DFT results

Calculations on a neutral Hf-on-Te antisite in Hf3ZrSe6Te2 (space group P2/m) (24-atom cell, from the pure elements) with HSE06+D3(BJ) (remark: doubtful: it includes the strain energy of another functional's geometry) yield an E_form of 3.79 eV.

With DFT (PBEsol), we obtain for CaIrGa3 (space group I4mm) a volume of 19.0 Å³/atom.

With MS0, we obtain for a Hf-for-Zr substitution in Ba2ScZrO6 (space group Fm-3m) (1 out of 4) (remark: doubtful: it includes the strain energy of another functional's geometry) an energy of substitution of -0.33 eV.

With DFT (PBEsol), we obtain for a neutral Cu vacancy defect (next to 8 Cu and 4 Pt) in FePtCu2 (space group P4mm) (32-atom cell, μi = μi(pure element)) an E_form of 1.31 eV.

Calculations on Nb2Cu (space group I4/mcm) with DFT-LDA yield a density of states N(E) averaged over approximately EF ± 0.2 eV of 0.909 states/eV per atom.

Calculations on an Au8Ag3Ga2(110) slab (space group Cmmm) (20.9 Å thick) with DFT (r2SCAN) yield a density of states N(E) averaged over approximately EF ± 0.2 eV of 0.255 states/eV per atom.

Calculations on an YbBr2(001) slab (space group Pnnm) (10.6 Å thick) with hybrid DFT (HSE06) (remark: 4f levels left out) yield a CBM depth below vacuum of 1.95 eV.

With HSEsol, we obtain for an Ag5Al2(110) slab (space group I4/mmm) (8.7 Å thick) (remark: doubtful) a work function Φ of 4.36 eV.